Calculated properties

Crystal; Symmetry; System; Theory; Result
orthorhombic CaCu2Sn2; Cmcm, #63; -; r²SCAN; average volume per atom 21.4 Å³ per atom
rhombohedral Ga3AlNSb3; R3m, #160; -; r²SCAN; average volume per atom 24.5 Å³ per atom
tetragonal V3Ru2; P4/mmm, #123; under biaxial strain of -2% in the (110) plane; r²SCAN; average volume per atom 13.0 Å³ per atom
orthorhombic YAuOS; Cmme, #67; under biaxial strain of -1% in the (001) plane; r²SCAN; "total energy per atom referenced to zero strain 2.058 meV per atom; mean in-plane stress (negative in compression) -1.808 GPa"
orthorhombic Ba6Zn2AgIn3; Immm, #71; -; r²SCAN; formation energy from the elements -0.34 eV atom⁻¹
PtInGa; P4/nmm; -; HSE; N(E) within ~0.2 eV of EF 0.329 states/eV per atom
Gd3In5O12; Ia-3d; -; PET-OMat-S (machine-learned potential); "VRH shear modulus G 50.13 GPa; E_Hill 132.2 GPa; elastic stiffness constant C11 185.8 GPa; elastic stiffness constant C12 89.72 GPa; elastic stiffness constant C44 51.58 GPa; polycrystalline Poisson's ratio ν (Hill average) 0.319"
tetragonal Ca4Sb2S; I4/mmm, #139; -; DFT-LDA; calculated Eg 0.63 eV